| Formula | Symmetry | Case | Method | Remark | Result |
|---|---|---|---|---|---|
| gaseous GeH3(OiPr)⁻ | - | doublet, anion of: isopropoxygermane | ωB97X-D3(BJ) | the ion is at best metastable | shortest Ge–H bond length (central atom to ligand) 1.567 Å; center-to-ligand d_max(Ge–H) 1.672 Å; R_Ge–O 2.014 Å; smallest angle subtended at germanium by two bonded hydrogen atoms 97 °; θ_max(H–Ge–H) 106 °; H-Ge-O bond angle (min.) 91 ° |
| EtI adsorbed on amorphous SiO2 with 4.1 Si-CH3 per nm² | - | undissociated, 0.69 molecules/nm² | r2SCAN+rVV10 | one small patch, and a learned potential made the glass | shortest nonbonded I···H distance between adsorbate I and surface H 3.02 Å; largest-magnitude change in I-C bond length on adsorption (signed) 0.007 Å; largest Δd(C-C) on adsorption -0.002 Å; largest-magnitude change in C-H bond length on adsorption (signed) 0.001 Å |
| BAs | F-43m, no. 216 | antiphase domain boundary on (110), slid off the ideal structure parallel to the fault plane, biaxially compressed by 2% in that plane | PBEsol on r2SCAN geometries | not checked against measurements | fault energy per unit area 317 mJ/m² |
| clean Ru(0001) surface | - | reaction Ta(NMe2)5 → C10H29N5Ta* + H* (by C-H scission; Ta(NMe2)5 = pentakis(dimethylamido)tantalum) at a full inhibitor layer of acetic acid (bound by AcOH → C2H3O2* + ½ H2; 7.6 per nm²), less one molecule per cell,, in-plane cell area 1.57 nm², pressure of the gas 10 Pa | transition-state theory on optB88-vdW//r2SCAN+rVV10 | not checked against measurements; a product has no bond to the surface, and might desorb; with estimated vibrations | log10 of the backward rate constant (s⁻¹) at 250 °C 1.5 |
| gaseous AuF3 | - | name: gold trifluoride | ωB97M-V//ωB97X-D3(BJ) | not checked against measurements | IP_vert 12.91 eV; adiabatic ionisation energy 12.72 eV; EA (vertical) 4.01 eV; adiabatic electron affinity (AEA) 4.49 eV; first VDE of the corresponding monoanion 5.07 eV |
| bare W(110) versus AlN(0001), with NH2 on three in four of the top Al atoms and NH3 on the rest | - | initial uptake of tetrakis(dimethylamido)hafnium after the inhibitor butanal (100 Pa; a layer with a one-molecule gap in each cell wherever it stays), precursor at 10 Pa | transition-state theory on rev-vdW-DF2//r2SCAN+rVV10 (no better than guessing on published processes) | this method missed its lab check on sticking probabilities; first steps on ideal surfaces, not a film's selectivity; this approach missed its lab check on selectivity; uptake on AlN is rough; uptake on W(110) may be too high | log10 of the uptake rate ratio of W(110) to AlN at 150 °C 4.2; log10 of the uptake rate ratio of W(110) to AlN at 250 °C 2.9; log10 of the uptake rate ratio of W(110) to AlN at 350 °C 2.1 |
| Al substituting for In, with H added, near the a-Al2O3/a-In3GaZn2O8 interface | - | at a depth of 6.6 Å in amorphous In3GaZn2O8 from interface 1 | DFT-HSE06 | one site in one model; not checked against measurements | hydrogen binding energy with respect to interstitial H 5.3 Å into amorphous In3GaZn2O8 (positive = bound), Fermi level in the middle of the amorphous In3GaZn2O8 band gap -0.27 eV; E_bind (> 0 if bound) relative to interstitial H 5.3 Å into amorphous In3GaZn2O8, E_F at CBM (a-In3GaZn2O8) -0.27 eV |
| Au4 cluster on Pt(111) | - | unreacted adsorbed state | r2SCAN+rVV10 | this method missed its lab check; a larger cell may hold a lower, longer shape; the program warned about an electronic state | energy of the heaped or upright form less the flat-lying form 0.44 eV |
| clean W(110) surface | - | O atom (bonded to C, and to 2 W of the surface; one of 2 alike) of intact adsorbed tricarbonyl(2,3-dimethylbutadiene)ruthenium, adsorption density 0.88 nm⁻² | PBEsol ΔSCF on r2SCAN+rVV10 geometries | not checked against measurements; at best metastable, as a reacted form is lower | work-function-corrected O 1s binding-energy shift (φ of the adsorbate-free surface added) relative to C-bound O in the free Ru(dmbd)(CO)3 molecule -2.63 eV |
| low-density a-InGaZnO4 (ρ = 4.75 g/cm³) | - | H atom (neighbours Ga at 1.59 Å (which has 3 O); nearest O at 2.72 and 2.75 Å) at an O vacancy holding one H (charge -1; as H on metal; the missing O was bonded to 2 In, 1 Ga and 1 Zn; nearest metals Ga at 1.7 Å, Zn at 2.6 Å, In at 2.6 Å, In at 3.0 Å and Zn at 3.4 Å) | HSE06 on r2SCAN geometries | such values missed their lab check, which had only other elements; a learned potential made the glass; it may ionize in a larger cell; metals trap two of the electrons, and in HSE06 such forms are almost never as stable as charge +1; includes a lasting rearrangement of the glass | ²H quadrupole coupling constant C_Q 0.071 MHz; EFG asymmetry parameter η 0.06 |
| amorphous TiO2 with 4.1 OH per nm² | - | reaction MoO2Br2 → MoO2Br* + Br*, 1.46 nm² cell | r2SCAN+rVV10 | one patch of a glass that a learned potential made | interatomic distance across the newly formed Mo–O bond in the relaxed product 2.01 Å; interatomic distance across the newly formed Br–Ti bond in the relaxed product 2.50 Å |
| fragmentation of adsorbed CH3NH into CH3 and NH adspecies on Al-terminated RuAl(100) | - | - | rev-vdW-DF2 | this method missed its lab check | forward activation barrier from the adsorbed reactant 2.25 eV |